Calculated properties

With LDA, we obtain for trigonal W3VS4Se4 [P3m1] a density of states within about 0.4 eV of the Fermi level of 0.230 states/eV per atom, a spin polarisation near the Fermi level of -4.17 % and a largest spin moment on one atom of 0.458 μB.